1. rhombohedral CaYAsS (R3m, no. 160): hybrid DFT (HSE06) bulk modulus B0 65 GPa
2. tetragonal HfNi2Cu (I4/mmm, no. 139): DFT-PBEsol bulk modulus B0 185 GPa